First-principles data

When the etch step *Cu + *Br → CuBr(g) (the Cu is an adatom, and takes Br from the terrace) on Cu(111) bearing 1.1 terrace Br per nm² (surface area of 0.88 nm² per cell) is calculated with r2SCAN+rVV10, the interatomic Cu-Br distance in the activated complex (bond made by the reaction) is 3.12 angstrom, the Cu-Br distance at the transition state, a bond that the reaction breaks, shorter of two is 2.52 angstrom, the Cu-Br distance at the transition state, a bond that the reaction breaks, longer of two is 2.52 angstrom and the lower bound on the imaginary frequency of the transition state is 29 cm^-1.